GaP(001)-(2×2), H-covered, neutral Zn atom on Ga's site, one H on each dimer, 1.18 nm² cell
functional: RPBE//r2SCAN+rVV10
remark: r2SCAN+rVV10 missed its lab check
segregation energy from the tenth atomic layer to the second atomic layer (negative if favourable): -0.22 eV
segregation energy from the tenth atomic layer to the fourth atomic layer (negative if favourable): -0.21 eV
segregation energy from the tenth atomic layer to the sixth atomic layer (negative if favourable): -0.01 eV
segregation energy from the tenth atomic layer to the eighth atomic layer (negative if favourable): -0.03 eV

InP(001)-(2×2), H-covered, neutral Mg atom on In's site, one H on each dimer, 1.39 nm² cell
functional: rev-vdW-DF2//r2SCAN+rVV10
remark: r2SCAN+rVV10 missed its lab check; a carrier lies partly on the slab's underside
segregation energy from the tenth atomic layer to the second atomic layer (negative if favourable): -0.23 eV
segregation energy from the tenth atomic layer to the fourth atomic layer (negative if favourable): -0.24 eV
segregation energy from the tenth atomic layer to the sixth atomic layer (negative if favourable): -0.06 eV
segregation energy from the tenth atomic layer to the eighth atomic layer (negative if favourable): -0.03 eV